1. amorphous SiO2 structure of typical density obtained via bond-switching moves, one H2 molecule: rev-vdW-DF2 on r2SCAN+rVV10 geometries (remark: not checked against measurements; the glass is a bond-switching model) solution energy E_sol at the lowest-energy site (gas-phase reference, negative = bound, median over 5 simulation cells) -0.12 eV